| Crystal | Symmetry | System | Theory | Remark | Result |
|---|---|---|---|---|---|
| CrReO4 | P-43m | nitrogen on the oxygen site, with 6.25% nitrogen | DFT-PBEsol | doubtful: the moment doesn't fit the electron count, so bands are partly filled on this k-mesh | cell spin magnetic moment 18.69 μ_B; largest atomic spin magnetic moment 2.896 μ_B |
| Mg2CdZnO4 | C2/m | nitrogen on the oxygen site (next to 1 Cd, 3 Mg and 2 Zn), with 25% nitrogen | DFT-PBEsol | doubtful: the moment doesn't fit the electron count, so bands are partly filled on this k-mesh | cell spin magnetic moment 0.750 μ_B; largest atomic spin magnetic moment 0.339 μ_B |
| Al8Te4SeS3 | - | neutral missing aluminum atom (site 3 of 4) in a sheet, 32-atom simulation cell | MS2 | doubtful | cell spin magnetic moment 0.333 μ_B; largest atomic spin magnetic moment 0.069 μ_B |
| lithium chloride | Immm | selenium on the chlorine site, (110)-oriented, in-plane biaxial strain of +1.5%, 1 of 27 sites doped | r2SCAN+rVV10 | - | cell spin magnetic moment 1 μ_B; largest atomic spin magnetic moment 0.491 μ_B |
| Hf3S4Se2 | P-3m1 | neutral copper interstitial, 36-atom simulation cell | PBE+D3(BJ) | doubtful | cell spin magnetic moment 0.118 μ_B; largest atomic spin magnetic moment 0.010 μ_B |
| BaNa2S2 | P-3m1 | arsenic on the sulfur site, sublattice concentration 1/12 | DFT-PBEsol | - | cell spin magnetic moment 1 μ_B; largest atomic spin magnetic moment 0.309 μ_B |
| SnPtSe4 | P-3m1 | Cr substituting for Pt, 1 in 4 | DFT-HSE06 | - | cell spin magnetic moment 2.663 μ_B; largest atomic spin magnetic moment 3.078 μ_B |
| Co4SiGe3 | R3 | Fe substituting for Co (next to 6 Co, 6 Ge and 1 Si), under -1% of biaxial strain in the (0001) plane ({111} on the underlying cubic axes), 25% Fe | DFT (LDA) | - | cell spin magnetic moment 0.923 μ_B; largest atomic spin magnetic moment 0.414 μ_B |
| Mg4S3Te | P3m1 | iodine on the tellurium site, sublattice concentration 1/4 | LAK | - | cell spin magnetic moment 1 μ_B; largest atomic spin magnetic moment 0.026 μ_B |
| MgAl2S2Se2 | R-3m | gold on the magnesium site, biaxially strained by -2.4% in the ordered crystal's own (0001) plane, 1 out of 4 | PBE+D3(BJ) | doubtful: the moment doesn't fit the electron count, so bands are partly filled on this k-mesh | cell spin magnetic moment 0.779 μ_B; largest atomic spin magnetic moment 0.226 μ_B |
| GaAlPAs | Pmm2 | neutral gallium antisite on the arsenic site, 32-atom simulation cell | DFT-r2SCAN | doubtful | cell spin magnetic moment 0.222 μ_B; largest atomic spin magnetic moment 0.049 μ_B |
| WMoSe2Te2 | P3m1 | bismuth on the tellurium site (next to 3 W), sublattice concentration 1/8 | DFT-HSE06 | doubtful | cell spin magnetic moment 0.500 μ_B; largest atomic spin magnetic moment 0.096 μ_B |
| VAl3O6 | R3 | neutral missing vanadium atom, 40-atom simulation cell | DFT-PBE | - | cell spin magnetic moment 2.999 μ_B; largest atomic spin magnetic moment 0.987 μ_B |
| PbSb2O6-type calcium metaantimonate | P-31m | nitrogen on the oxygen site, with 16.7% nitrogen | DFT-r2SCAN | - | cell spin magnetic moment 1 μ_B |
| HfGe5N8 | I-4 | neutral missing nitrogen atom (next to 2 Ge and 1 Hf), 28-atom simulation cell | DFT-PBE | doubtful: the moment doesn't fit the electron count, so bands are partly filled on this k-mesh | cell spin magnetic moment 0.855 μ_B; largest atomic spin magnetic moment 0.178 μ_B |
| MnAlO3 | P-1 | neutral Al vacancy, 30-atom cell | DFT-PBE | - | cell spin magnetic moment 1 μ_B; largest atomic spin magnetic moment 3.005 μ_B |
| In2TeSe | P63mc | Pb substituting for In (next to 1 In and 3 Te), 1 in 16 | DFT (LDA) | doubtful: the moment doesn't fit the electron count, so bands are partly filled on this k-mesh | cell spin magnetic moment 0.553 μ_B; largest atomic spin magnetic moment 0.114 μ_B |
| rutile SnO2 | P42/mnm | neutral Sn vacancy, 24-atom cell | DFT-PBEsol | - | cell spin magnetic moment 3.987 μ_B; largest atomic spin magnetic moment 0.607 μ_B |
| MgZn4S4Se | Cm | neutral missing zinc atom (site 4 of 4), 30-atom simulation cell | DFT (LDA) | doubtful: the moment doesn't fit the electron count, so bands are partly filled on this k-mesh | cell spin magnetic moment 0.912 μ_B; largest atomic spin magnetic moment 0.224 μ_B |
| W4Se7Te | P3m1 | neutral missing tungsten atom (site 1 of 4), 36-atom simulation cell | rev-vdW-DF2 | doubtful | cell spin magnetic moment 0.312 μ_B; largest atomic spin magnetic moment 0.087 μ_B |
| CdHg5S5Se | P3m1 | bismuth on the sulfur site (site 2 of 5), with 6.67% bismuth | DFT-PBEsol | doubtful: the moment doesn't fit the electron count, so bands are partly filled on this k-mesh | cell spin magnetic moment 0.778 μ_B; largest atomic spin magnetic moment 0.192 μ_B |
| scandium aluminate | R3c | lead on the aluminum site, with 25% lead | DFT-PBEsol | - | cell spin magnetic moment 1 μ_B; largest atomic spin magnetic moment 0.146 μ_B |
| EuAgAs | P63/mmc | tin on the arsenic site, with 25% tin | DFT-PBE | - | cell spin magnetic moment 27.46 μ_B; largest atomic spin magnetic moment 6.562 μ_B |
| Al2SeS | P-6m2 | zinc on the aluminum site (next to 1 Al and 3 S), sublattice concentration 1/16 | DFT (LDA) | doubtful | cell spin magnetic moment 0.000 μ_B; largest atomic spin magnetic moment 0.000 μ_B |
| Cs3RbCl4 | Cmmm | neutral chlorine self-interstitial, 32-atom simulation cell | DFT (LDA) | - | cell spin magnetic moment 1 μ_B; largest atomic spin magnetic moment 0.463 μ_B |
| GaAlO3 | R3c | lead on the gallium site, sublattice concentration 1/8 | WC | - | cell spin magnetic moment 0.926 μ_B; largest atomic spin magnetic moment 0.237 μ_B |
| cubic barium zirconate | Pm-3m | iron on the zirconium site, with 25% iron | LAK | - | cell spin magnetic moment 4 μ_B; largest atomic spin magnetic moment 3.719 μ_B |
| quartz-type germanium dioxide | - | gallium on the germanium site, with 11.1% gallium | DFT-HSE06 | - | cell spin magnetic moment 1 μ_B |
| zinc-blende indium nitride | - | neutral nitrogen self-interstitial, 32-atom simulation cell | DFT-PBEsol | doubtful: the moment doesn't fit the electron count, so bands are partly filled on this k-mesh | cell spin magnetic moment 1.963 μ_B; largest atomic spin magnetic moment 0.283 μ_B |
| matlockite-type SrFCl | P4/nmm | sulfur on the chlorine site, sublattice concentration 1/8 | DFT-r2SCAN | - | cell spin magnetic moment 0.999 μ_B; largest atomic spin magnetic moment 0.515 μ_B |
| La2GaAlO6 | R-3 | Ge substituting for Ga, 1 in 4 | DFT-PBE | - | cell spin magnetic moment 0.999 μ_B; largest atomic spin magnetic moment 0.343 μ_B |
| Ge3Si3N8 | R3 | neutral missing nitrogen atom (next to 1 Ge and 2 Si), 28-atom simulation cell | DFT-PBE | - | cell spin magnetic moment 1 μ_B; largest atomic spin magnetic moment 0.088 μ_B |